zinc-blende BP in F-43m, no. 216, Sb-on-B substitution (SbB), charge state +1, 1 unpaired electron, free-carrier scattering neglected, defect concentration 1 × 10²⁰ cm⁻³ by PBEsol (partly with r2SCAN force constants) + T-matrix and Boltzmann transport (remark: the same calculation in r2SCAN missed its lab check on dopants that give free carriers; leaves out scattering by the defect's spin or reorientation; from a small supercell, whose images affect the defect strongly) => κ_lat at room temperature with the defects modeled as pure mass disorder 138 W m-1 K-1, phonon thermal conductivity at room temperature with defect-induced force-constant changes but no mass difference 194 W m-1 K-1
Al-terminated C2/m CuAl(001) with one adsorbed O atom per cell, cut with its top layer 0.22 Å above the next (Al) layer, termination variant 1, 146 Å² surface cell, cell with β = 125° by r2SCAN + Boltzmann transport (remark: this method missed its lab check on pure metals; the bare face reconstructs in this cell; includes a change of the whole surface's reconstruction) => surface diffuseness 1 − p (0 = fully specular) 0.824, surface-scattering contribution to the resistivity–thickness product per surface, thick-film limit, averaged over current directions 19.32 μΩ cm nm, excess resistivity × film thickness per surface, thick-film limit, for current flow along [010] 12.72 μΩ cm nm, excess resistivity × film thickness per surface, thick-film limit, for current flow along [100] 25.87 μΩ cm nm, σ_diff per defect 37.4 Å², resistivity-thickness product increment from surface defects, per unit areal density (1 nm⁻²), referenced to the clean surface 8.77 μΩ cm nm
an adatom of C on free-standing monolayer 2H-WS2 by rev-vdW-DF2 (remark: the same atoms are lower as another defect; not checked against measurements) => formation energy when neutral (from graphite) 5.97 eV
bare Mo(110), etch step HBr(g) → Br (on 3 Mo) + H (on 3 Mo) (HBr breaking its H-Br bond), 1.12 nm² cell by r2SCAN+rVV10 (remark: not checked against measurements; no saddle was found) => activation barrier from the start of the path 0.00 eV